Computed values

| Compound | Space group | Case | Functional | Remark | Result | measured |
|---|---|---|---|---|---|---|
| hexagonal diamond Sn | - | - | GFN1-xTB (tight binding) | - | lowest optical phonon at the zone centre (negative if imaginary) 22.23 cm⁻¹ | - |
| CaCd2As2 | P-3m1 | - | LAK | doubtful: the result may have an error that comes from the set-up or the analysis | lowest optical phonon at the zone centre (negative if imaginary) 59.19 cm⁻¹ | - |
| cubic SrTiO$_3$ | - | +4.5% biaxial strain in the (001) plane, other dimensions held | PBEsol | - | lowest optical phonon at the zone centre (negative if imaginary) -279.2 cm⁻¹; mean electronic relative permittivity 6.549 | unstrained SrTiO3 (Pm-3m): electronic permittivity = 6.1 (refractive index squared) |
| Nb$_4$CN$_3$ | Pm-3m, cubic | - | PBE | - | lowest optical phonon at the zone centre (negative if imaginary) -183.9 cm⁻¹ | - |
| Pb$_2$GeSiO$_8$ | P-4m2, tetragonal | - | PET-OMat-S (machine-learned potential) | - | lowest optical phonon at the zone centre (negative if imaginary) -171.8 cm⁻¹ | - |
| Na$_4$Cl$_3$Br | I4/mmm, tetragonal | +1.5% biaxial strain in the (100) plane, other dimensions held | PBE | - | lowest optical phonon at the zone centre (negative if imaginary) 70.64 cm⁻¹; mean electronic relative permittivity 2.544; long-wavelength refractive index (mean over directions) 1.595 | - |
| Pb$_2$SnTiO$_6$ | P4mm, tetragonal | - | PBEsol | - | lowest optical phonon at the zone centre (negative if imaginary) 26.68 cm⁻¹ | - |
| LiBaBi | P-62m, hexagonal | +2% uniaxial strain along [0001] | SevenNet-0 (machine-learned potential) | - | lowest optical phonon at the zone centre (negative if imaginary) 29.85 cm⁻¹ | - |
| Ga$_2$SeS | P-6m2, hexagonal | - | PET-OMat-S+D3(BJ) (machine-learned potential) | - | lowest optical phonon at the zone centre (negative if imaginary) 20.46 cm⁻¹ | - |
| OsSe2 | Pnnm | - | PBE | - | lowest optical phonon at the zone centre (negative if imaginary) 106.6 cm⁻¹ | - |
| magnesite (MgCO3) | R-3c | - | PBE | - | lowest optical phonon at the zone centre (negative if imaginary) 202.2 cm⁻¹; mean electronic relative permittivity 2.740; long-wavelength refractive index (mean over directions) 1.655; birefringence (extraordinary less ordinary index) -0.194 | refractive index = 1.65 (magnesite, at 589 nm, mean of the principal indices), size of the birefringence = 0.191 (magnesite, at 589 nm, uniaxial negative) |
| PtInAl | F-43m | +2.4% biaxial strain in the (001) plane | PBEsol | - | lowest optical phonon at the zone centre (negative if imaginary) 153.4 cm⁻¹ | - |
| GaAlAs2 | P3m1 | - | PET-OMat-S (machine-learned potential) | - | lowest optical phonon at the zone centre (negative if imaginary) 63.43 cm⁻¹ | - |
| Sr2ScTaO6 | P4/mmm | - | SevenNet-0 (machine-learned potential) | - | lowest optical phonon at the zone centre (negative if imaginary) -69.38 cm⁻¹ | - |
| K3TiF7 | P4/mbm | - | PBE | - | lowest optical phonon at the zone centre (negative if imaginary) -65.36 cm⁻¹; mean electronic relative permittivity 2.158; long-wavelength refractive index (mean over directions) 1.469; birefringence (extraordinary less ordinary index) 0.017 | - |
| Mg$_2$ZnO$_3$ | P-3m1, trigonal | - | PBEsol | - | lowest optical phonon at the zone centre (negative if imaginary) 107.8 cm⁻¹; mean electronic relative permittivity 3.518; long-wavelength refractive index (mean over directions) 1.876; birefringence (extraordinary less ordinary index) 0.002 | - |
| γ′-WCo$_3$ | - | - | PBE | - | lowest optical phonon at the zone centre (negative if imaginary) 150.1 cm⁻¹ | - |
| 2H-SnS$_2$ | - | -1.2% biaxial strain in the (0001) plane | PBE+D3(BJ) | - | lowest optical phonon at the zone centre (negative if imaginary) 204.4 cm⁻¹; mean electronic relative permittivity 7.912 | unstrained SnS2 (P-3m1): electronic permittivity = 5.7 (along c, infrared reflectivity) |
| Rh$_2$S$_3$ | R-3c, rhombohedral | at 6 GPa | r2SCAN | - | lowest optical phonon at the zone centre (negative if imaginary) 166.1 cm⁻¹ | - |
| Sc$_2$InGaO$_6$ | R3, rhombohedral | +1.5% uniaxial strain along [1-100] | PBEsol | - | lowest optical phonon at the zone centre (negative if imaginary) 147.3 cm⁻¹; mean electronic relative permittivity 4.787; long-wavelength refractive index (mean over directions) 2.188 | - |
| Al4SbAs3 | Pmm2 | - | GFN1-xTB (tight binding) | - | lowest optical phonon at the zone centre (negative if imaginary) -26.13 cm⁻¹ | - |
| LiAg$_2$Ge | Fm-3m, cubic | - | PBE | - | lowest optical phonon at the zone centre (negative if imaginary) 88.27 cm⁻¹ | - |
| GeSi3 | P-4m2 | +3.6% biaxial strain in the (100) plane | Tersoff (force field) | - | lowest optical phonon at the zone centre (negative if imaginary) 207.5 cm⁻¹ | - |
| LaBiGa2O6 | P-3m1 | - | MACE-MPA-0 (machine-learned potential) | - | lowest optical phonon at the zone centre (negative if imaginary) 61.73 cm⁻¹ | - |
| MnFeGa$_2$F$_{10}$ | C2/m, monoclinic | - | MACE-MPA-0 (machine-learned potential) | - | lowest optical phonon at the zone centre (negative if imaginary) 40.45 cm⁻¹ | - |
| 1T-SnSe$_2$ | - | +3% uniaxial strain along [1-100] | PBE+D3(BJ) | - | lowest optical phonon at the zone centre (negative if imaginary) 124.3 cm⁻¹ | - |
| NiAs-type PdTe | - | - | PBEsol | - | lowest optical phonon at the zone centre (negative if imaginary) 77.56 cm⁻¹ | - |
| A15 Mo$_3$Os | - | +2.4% biaxial strain in the (001) plane | r2SCAN | - | lowest optical phonon at the zone centre (negative if imaginary) 78.41 cm⁻¹ | - |
| AlBCO | - | sheet | PW91 | - | lowest optical phonon at the zone centre (negative if imaginary) 125.4 cm⁻¹ | - |
| Zn2InAl3 | Fmm2 | - | MACE-MPA-0 (machine-learned potential) | - | lowest optical phonon at the zone centre (negative if imaginary) 57.27 cm⁻¹ | - |
| tetragonal PbTiO3 | P4mm | +0.5% biaxial strain in the (001) plane | PBE | - | lowest optical phonon at the zone centre (negative if imaginary) 94.74 cm⁻¹; mean electronic relative permittivity 6.175; long-wavelength refractive index (mean over directions) 2.485; birefringence (extraordinary less ordinary index) -0.071 | unstrained PbTiO3 (P4mm): electronic permittivity = 6.25; unstrained PbTiO3 (tetragonal, P4mm): refractive index = 2.75 (at 589 nm) |
| PtCo$_2$Ni | P4/mmm, tetragonal | - | EAM (force field) | - | lowest optical phonon at the zone centre (negative if imaginary) 150.5 cm⁻¹ | - |